Simulation summary

According to PBE, Zn2HgCdS4 [P3m1, No. 156] (at p = 4 GPa) has a me* of 0.12 m_e.

According to AM05, CsLuTi2O6 [Amm2] (at 1.5 GPa) has a me* of 1.66 m_e.

According to PBE, RbKMnF4 [I4mm] (+1.5% biaxial strain in the (100) plane) has a me* of 0.52 m_e.

At the LDA level, Al4InAs4Sb [Imm2, No. 44] ([100] axis strained uniaxially by -1.2%) shows a me* of 0.13 m_e.

At the PBE level, Zn2CdMg2O5 [R3m, No. 160] (ε_biax = +1.5% in the (10-10) plane) shows a me* of 0.19 m_e.

At the GFN1-xTB (tight binding) level, SnC2Si9 [P3] shows a me* of 0.52 m_e.

According to TPSS, KRbH2 [P4/mmm, No. 123] has a me* of 0.54 m_e.

According to GFN1-xTB (tight binding), HfTi3O8 [Cm] (-2.25% biaxial strain in the (001) plane, other dimensions held) has a me* of 1.87 m_e.

At the r2SCAN level, In4Te5S [Cm, No. 8] shows a me* of 0.15 m_e.

According to r2SCAN, Al2Ga6TeSe7 [P3m1, No. 156] has a me* of 0.46 m_e.

At the PBEsol level, Sc2InGaO6 [P-3m1] (+1.6% biaxial strain in the (0001) plane) shows a me* of 0.28 m_e.

At the PBEsol level, La2Sn2O7 [Fd-3m] (-4.5% biaxial strain in the (001) plane, other dimensions held) shows a me* of 0.39 m_e.